DFT results

According to a mean-field microkinetic model on RPBE//rev-vdW-DF2 (worse than guessing on published processes), the Nb(N(CH$_3$)$_2$)5/purge/Si$_2$H$_6$/purge thermal ALD process for NbSi$_2$ on NbSi$_2$(10-12) (Si termination) (doses: 10 Pa for 2 s then 100 Pa for 10 s, with 5 s purges) (remark: this model missed its lab check; growth from the precursor alone may be false; the model has no sink for the precursor's carbon, so any that stays limits growth; saturation is unsure, as dense layers rebuild the surface; no growth of NbSi2; that may be false, as this functional puts deposition too far uphill) has a net Nb deposition per ALD cycle at 400 °C of 0.00 atoms/nm² and a net Si deposition per ALD cycle at 400 °C of 0.00 atoms/nm².